DFT results

| Compound | Symmetry | Method | Mean bond length at the Sr site for 9-fold coordination [Å] |
|---|---|---|---|
| SrBiBS₄ | C2/m | DFT-r2SCAN | 3.253 |